At the PBEsol on rescaled r²SCAN geometries level, a free-standing (111) slab, 1.24 nm thick, of orthorhombic TiSi2 (Fddd) (axes labelled so that a is shortest and c longest, 20-layer slab, both surfaces Si-terminated, cut plane 0.28 Å above the next Si layer, 4.4 Cl atoms/nm² in an ordered overlayer on the upper surface, T = 300 K, transport along [10-1]) (remark: not checked against measurements) shows a ballistic Landauer conductance per width of 5.81 G₀/nm, a specific ballistic conductance Gb/A of 0.364 ×10¹⁵ S/m², a ballistic conductance per unit area relative to bulk of 0.622 and a conductivity normalised by its bulk value at the same constant τ of 0.303.
At the RPBE on rescaled r²SCAN geometries level, a free-standing (10-11) slab, 1.13 nm thick, of hexagonal NbSi2 (P6222) (29 atomic planes, both surfaces truncated at the Si plane 0.67 Å above the next Si plane, current in the [11-2-3] direction at 300 K) (remark: not checked against measurements; partly reconstructed from the ideal cut) shows a Sharvin conductance per width GSh/W at a Fermi-level offset of -0.2 eV of 3.00 G₀/nm, a Sharvin conductance per width GSh/W at a Fermi-level offset of -0.1 eV of 2.98 G₀/nm, a Sharvin conductance per width GSh/W at a Fermi-level offset of +0.1 eV of 3.65 G₀/nm and a Sharvin conductance per width GSh/W at a Fermi-level offset of +0.2 eV of 3.16 G₀/nm.